With DFT-PBEsol, we obtain for a (001) slab of B1 ZrN (4.6 Å thick film) a density of states within about 0.2 eV of the Fermi level of 0.451 states/eV per atom.
Calculations on a (11-20) slab of ZrMoN2 (P-6m2) (4.5 Å thick film) with DFT-PBE yield a density of states within about 0.2 eV of the Fermi level of 0.598 states/eV per atom.
Calculations on a (110) slab of fct FePt (5.7 Å thick film) with DFT-PBEsol yield a density of states within about 0.2 eV of the Fermi level of 1.014 states/eV per atom and a largest spin moment on one atom of 3.140 μB.
Calculations on CsCl-type LiPb with DFT-r2SCAN yield a density of states within about 0.2 eV of the Fermi level of 0.320 states/eV per atom and a mean Fermi velocity of 15.00 10⁵ m/s.
With optB88-vdW, we obtain for an atomically thin sheet of Ti2Cl3Br3 (Cm) (2L) a density of states within about 0.2 eV of the Fermi level of 0.433 states/eV per atom, a spin polarisation near the Fermi level of 99.88 % and a largest spin moment on one atom of 0.901 μB.
With WC, we obtain for a (100) slab of WMoSi4 (C2/m) (3.9 Å thick film) a density of states within about 0.2 eV of the Fermi level of 1.130 states/eV per atom.
Calculations on a (111) slab of NaTl-type LiZn (Fd-3m) (3.6 Å thick film) with DFT-r2SCAN yield a density of states within about 0.2 eV of the Fermi level of 0.484 states/eV per atom.
Calculations on the (10-10) surface of NbMo2 (P-3m1) (7.9 Å film) with WC (remark: doubtful: the cells may differ in a second way, such as a distortion that only some of them made, so their differences needn't come from the stated change) yield a density of states within about 0.2 eV of the Fermi level of 0.968 states/eV per atom.